- C4H12N14O2 in P21/c: r2SCAN+rVV10 bulk modulus 20 GPa
- SrMgCu₂Si₂ in P-3m1, no. 164: r²SCAN bulk modulus 76 GPa
- BaPdBi2 in Cmcm: r2SCAN+rVV10 bulk modulus 55 GPa
- Fe₂RhPd₃ in Cmmm, no. 65: r²SCAN bulk modulus 190 GPa
- CaRu2GeN in Cmcm: r²SCAN bulk modulus 158 GPa
- In₃Al₅O₁₂ in Ia-3d, no. 230: r²SCAN bulk modulus 184 GPa
- Hf3Ru4Zn in P4/mmm: r²SCAN bulk modulus 207 GPa
- BaMo₂O₂(P₂O₇)₂ in P2₁/c, no. 14: r2SCAN+U bulk modulus 74 GPa
- CuNiAuO₄ in Imma, no. 74: r2SCAN+U bulk modulus 163 GPa
- YPd₄AuAl₂ in I4/mmm, no. 139: r²SCAN bulk modulus 145 GPa
- ZnCr₂O(PO₄)₂ in Pnma, no. 62: r2SCAN+U bulk modulus 97 GPa
- Hf₂RuIr in Cmcm, no. 63: r²SCAN bulk modulus 208 GPa
- Y₆C₂SeS₃ in C2/m, no. 12: r²SCAN bulk modulus 99 GPa
- CaYNi in Cmcm, no. 63: r²SCAN bulk modulus 38 GPa
- Ba2Ga7Al in P-4m2: r²SCAN bulk modulus 55 GPa
- TaW2 in Fmmm: r²SCAN bulk modulus 278 GPa
- Ba₂Pd₂In₃ in C2/m, no. 12: r²SCAN bulk modulus 50 GPa
- NiRu₂Pt₈ in C2/m, no. 12: r²SCAN bulk modulus 261 GPa
- LaFeNiP₂ in I-4m2, no. 119: r²SCAN bulk modulus 107 GPa
- monoclinic caesium tin chloride in P2₁/c, no. 14: r2SCAN+rVV10 bulk modulus 12 GPa
- Ba₂CrMoO₆ in I4/mmm, no. 139: r2SCAN+U bulk modulus 169 GPa
- La₂Ru₂Ge₂C in C2/m, no. 12: r²SCAN bulk modulus 98 GPa
- LuAuAl in P-62m, no. 189: r²SCAN bulk modulus 111 GPa
- Sr₂P₂TeO₉ in P-1, no. 2: r²SCAN bulk modulus 59 GPa